Computed values

Crystal; Space group; Case; Theory; Remark; Result; observed
Al1 Ga2 N2 Sb1; P3m1; -; DFT-HSE06; -; computed band-gap energy 0.00 eV; -
Ba2 La1 Nb1 O6; C2/m; (001) biaxial strain, ε = +2%; HSE06@PBE; -; computed minimum direct band gap 5.107 eV; -
Cd1 O7 V2 Zn1; C2; (001) biaxial strain, ε = +2.25%; DFT (LDA); -; "strain energy per atom 3.243 meV/atom; average in-plane stress (tensile positive) 2.099 GPa"; -
Li1 Mg1 Sn1; P63/mmc; -; DFT-PBE; -; frequency of the lowest Γ-point optical mode (negative values denote imaginary frequencies) -41.12 cm-1; -
Fe1 Ni4 Ru3; R-3m; -; DFT-PBE; -; "electronic density of states near the Fermi level (within about 0.2 eV) 1.453 states/eV per atom; spin polarisation in the vicinity of the Fermi level -14.78 %; max. atomic spin moment ms 2.523 μB"; -
Mg2 Pd1 Zn1; P4/mmm; -1% axial strain in the [110] direction; DFT-r2SCAN; -; computed band-gap energy 0.00 eV; -
Al1 B5 N6; P-62m; -4.5% axial strain in the [1-100] direction; HSE06@PBE; -; computed minimum direct band gap 5.278 eV; -
Sb2 Se2 Te1; -; ultrathin sheet, strained +4.5% along both in-plane axes; DFT-PBEsol; -; computed minimum direct band gap 0.889 eV; -
WSeTe; P-6m2; -1.5% biaxial strain in the (0001) plane; r2SCAN+D3(BJ); -; frequency of the lowest Γ-point optical mode (negative values denote imaginary frequencies) 22.65 cm-1; -
IrNi3GeSi3; Pm; -; DFT-PBEsol; -; Ir-site bond length averaged over the 10 nearest neighbours 2.553 Å; -
Co1 Ge1 Ni3 Si3; Pm; -; DFT-r2SCAN; -; electronic density of states near the Fermi level (within about 0.2 eV) 0.268 states/eV per atom; -
O2 Ti1; P42/nmc; -; PBEsol0; -; computed band-gap energy 4.72 eV; O2 Ti1 (phase not stated): band gap = 3.0 eV (bulk)
Cu2 Pb1 S4 Zn1; Pmn21; -; WC; doubtful: it includes the strain energy of another functional's geometry; formation energy -0.38 eV/atom; -
Al2 Ga3 In1 P6; R3; -; PET-MAD-S 1.6+D3(BJ) (machine-learned potential); -; "isotropic shear modulus μ (Hill approximation) 45.48 GPa; VRH-averaged elastic modulus E 114.7 GPa; elastic constant C11 145.3 GPa; elastic constant C12 53.67 GPa; elastic constant C13 36.63 GPa; elastic constant C33 175.3 GPa"; -
Cs4RhAuC4; P-3m1; -; DFT-PBEsol; -; formation energy 0.15 eV/atom; -
Ca1 Mo1 O6 Pb2; Fm-3m; -; DFT-PBEsol; -; formation energy -1.88 eV/atom; -